Computed values

| formula | case | functional | remark | result |
|---|---|---|---|---|
| amorphous La0.7Mg0.3O1.35 on GaN | - | r2SCAN with hybrid band edges | a learned potential made the glass; this method failed a lab check: barrier for electrons | electron barrier height 1.44 eV |
| Zr(0001) (P63/mmc)/NiAl(110) (Pm-3m) stack | - | r2SCAN+rVV10 | - | ideal work of separation 3.71 J/m²; shortest interfacial contact distance 2.51 Å; work function difference (Zr minus NiAl) -0.49 eV |
| Rh2P on diamond(001) | - | r²SCAN | - | specific interface energy γi 4.62 J/m² |
| Si(110) with a Hf5Ge3 overlayer | - | r²SCAN | - | specific interface energy γi 0.65 J/m² |
| Nb(100)–SnO monolayer interface | - | r2SCAN+rVV10 with HSE06 band edges | the sheet didn't stay whole; this method failed a lab check: a barrier's change between two contacts, against spectra | n-SBH 2.009 eV; p-SBH 1.979 eV |
| Ga in place of Ge or Si at the interface of Ti5Si3(0001) on Si0.5Ge0.5(111) | 0.63×10¹⁴ per cm² | r²SCAN | another sort of site lies lower; an idealized interface; this method failed its lab check | change in n-type Schottky barrier height (doped − undoped) 0.02 eV |
| BiAl0.5Sc0.5O3/Ca0.5Pb0.5TiO3 (substrate: LaAlO3(001)) | - | a dielectric-dependent hybrid + spin-orbit coupling | - | Ev(BiAl0.5Sc0.5O3) - Ev(Ca0.5Pb0.5TiO3) -0.604 eV; theoretical bandgap of BiAl0.5Sc0.5O3 3.278 eV; theoretical bandgap of Ca0.5Pb0.5TiO3 2.054 eV |
| V2GaC(10-10) (P63/mmc)/SrSe(100) (Fm-3m) stack | - | r2SCAN+rVV10 | this method failed a lab check: work of separation | ideal work of separation 0.70 J/m² |
| Sr2Sn(001) (Pnma)/Ba2TiSi2O8(100) (P4bm) stack | - | r2SCAN+rVV10 | - | ideal work of separation 1.74 J/m²; shortest interfacial contact distance 2.30 Å; interface dipole -0.06 eV |
| AlAs(110) (F-43m)/Lu2Ti2O7(110) (Fd-3m) heterojunction | - | r2SCAN+rVV10 with HSE06 band edges | - | Ev(AlAs) - Ev(Lu2Ti2O7) 1.44 eV; Ec(AlAs) - Ec(Lu2Ti2O7) -0.85 eV |
| Si(100) with a TaSi2 overlayer, with segregated S | - | r²SCAN | - | specific interface energy γi 1.38 J/m² |
| CsGeI3(11-20) (R3m)/RuP2(101) (Pnnm) heterojunction | - | r2SCAN+rVV10 with HSE06 band edges | - | Ev(CsGeI3) - Ev(RuP2) 0.59 eV; Ec(CsGeI3) - Ec(RuP2) 0.61 eV |
| Dy2Zn2O5 deposited on GaN | - | dielectric-dependent PBE0 | a learned potential made the glass; 4f levels left out | theoretical energy gap of the insulator 4.362 eV |
| R3c BiFeO3(11-20) on Fd-3m Mg2GeO4(110) | - | r2SCAN+rVV10 | - | ideal work of separation 3.04 J/m²; shortest interfacial contact distance 1.77 Å; interface dipole -0.38 eV |
| P42/mnm MoO2(101) on Fm-3m Au(111) | - | r2SCAN+rVV10 | - | ideal work of separation 1.29 J/m²; shortest interfacial contact distance 2.59 Å |
| Pd5B2 on 3C-SiC(001) | - | r2SCAN with HSE06 band edges | this method failed its lab check | n-SBH 0.84 eV; p-SBH 1.38 eV |
| Ag(100)–MoSi2N4 monolayer interface | - | r2SCAN+rVV10 with HSE06 band edges | this method failed a lab check: a barrier's change between two contacts, against spectra | n-SBH 0.114 eV; p-SBH 2.263 eV |
| 4H-SiC(000-1) with a MgAg overlayer | - | r²SCAN | - | specific interface energy γi 1.93 J/m² |
| Zr9S2(110) (I41/amd) contact on CaF2(110) (Fm-3m) | - | r2SCAN+rVV10 with HSE06 band edges | this method failed a lab check: a barrier's change between two metals on one substrate | n-SBH 2.10 eV; p-SBH 7.39 eV |
| Pm-3m SrHg(100) on P213 CoSi(100) | - | r2SCAN+rVV10 | - | ideal work of separation 1.89 J/m²; shortest interfacial contact distance 2.87 Å; work function difference (SrHg minus CoSi) -1.63 eV |
| Be2Ga2O5 deposited on 4H-SiC | - | r²SCAN | a learned potential made the glass | density of the insulating layer 3.870 g/cm3; ε∞ of the gate dielectric 2.958 |
| Pnma Ca3SiO(110) on Fddd BaAu2P4(011) | - | r2SCAN+rVV10 with HSE06 band edges | - | Ev(Ca3SiO) - Ev(BaAu2P4) 0.85 eV; Ec(Ca3SiO) - Ec(BaAu2P4) 0.63 eV |
| GeAsSe(001) (Pnna)/Cu2ZnGeS4(001) (I-42m) stack | - | r2SCAN+rVV10 | - | ideal work of separation 0.54 J/m²; shortest interfacial contact distance 2.48 Å; interface dipole -0.42 eV |
| In2Ge2O7(010) (C2/m)/Mg4Ta2O9(0001) (P-3c1) heterojunction | - | r2SCAN+rVV10 with HSE06 band edges | - | Ev(In2Ge2O7) - Ev(Mg4Ta2O9) -0.15 eV; Ec(In2Ge2O7) - Ec(Mg4Ta2O9) -2.16 eV |